Calculated properties

A (112)-oriented surface of MgNiGa2 in Cmcm (spin-paired calculation) was studied in DFT (r2SCAN), where its surface energy γ equals 1.15 J/m2.

Within r²SCAN+rVV10, a (0001)-oriented surface of TlPd2S3 in R-3m is found to have a surface energy γ of 0.26 J/m2.

Within DFT (PBE), a (101)-oriented surface of NaAuGe in Imm2 is found to have a surface energy γ of 0.55 J/m2.

The (20-21) surface of ThB2 in P6/mmm was studied in DFT (PBE), where its surface energy γ equals 1.91 J/m2.

Within DFT (r2SCAN), a (111)-oriented surface of Os2TiSi in Fm-3m is found to have a surface energy γ of 3.31 J/m2.

Within DFT (PBE), a (001)-oriented surface of Ba2Pt in Cmcm (remark: perhaps lowered by a distortion) is found to have a surface energy γ of 0.36 J/m2.

A (210)-oriented surface of Th2Ni2In in P4/mbm (spin-paired calculation) was studied in r²SCAN+rVV10, where its surface energy γ equals 1.65 J/m2.

A (0001)-oriented surface of LiAc2Ir3 in R-3m was studied in DFT (PBE), where its surface energy γ equals 0.90 J/m2.

The (11-20) surface of SrSi2 in P-3m1 was studied in DFT (PBE), where its surface energy γ equals 0.60 J/m2.

Within DFT (r2SCAN), a (010)-oriented surface of Ba2IrPt2 in Cmce is found to have a surface energy γ of 0.56 J/m2.

Within DFT (PBE), a (211)-oriented surface of Ac2AgAu in Fm-3m is found to have a surface energy γ of 0.68 J/m2.

A (110)-oriented surface of Pd3In3Ga4 in Im-3m (terminated at a different atomic plane) was studied in r²SCAN+rVV10, where its surface energy γ equals 1.14 J/m2.

Within DFT (r2SCAN), a (113)-oriented surface of BaPt2As2 in P4/mmm is found to have a surface energy γ of 0.44 J/m2.

Within DFT (r2SCAN), a (0001)-oriented surface of KTh3As4 in R-3m (terminated at a different atomic plane) is found to have a surface energy γ of 0.73 J/m2.

The (101) surface of Ce3Ta2N6 in I4/mmm was studied in DFT (r2SCAN), where its surface energy γ equals 1.33 J/m2.

A (100)-oriented surface of Nb4BeAs in P4/mcc (terminated at a different atomic plane) was studied in DFT (r2SCAN), where its surface energy γ equals 2.23 J/m2.

In experiments on Sn (I41/amd), the mean surface energy is 0.685 J/m² (solid-vapour, at the melting point). Within DFT (PBE), a (211)-oriented surface of alpha-Sn is found to have a surface energy γ of 0.57 J/m2.

A (11-21)-oriented surface of Ag5Au3Sn4O12 in P-62m was studied in DFT (r2SCAN), where its surface energy γ equals 0.99 J/m2.

A (041)-oriented surface of BaMg2Pt in Cmcm was studied in r²SCAN+rVV10, where its surface energy γ equals 0.76 J/m2.

A (112)-oriented surface of AcPdGaSi2 in I4mm was studied in DFT (r2SCAN), where its surface energy γ equals 1.02 J/m2.

The (10-11) surface of La in P6/mmm was studied in DFT (PBE), where its surface energy γ equals 0.75 J/m2.

Within DFT (r2SCAN), a (103)-oriented surface of HfNi2Si2 in I4/mmm (spin-paired calculation) is found to have a surface energy γ of 1.79 J/m2.

The (111) surface of CaAuPb in F-43m was studied in DFT (r2SCAN), where its surface energy γ equals 0.72 J/m2.

The (10-11) surface of ZrIrSn in P-62m was studied in DFT (r2SCAN), where its surface energy γ equals 1.49 J/m2.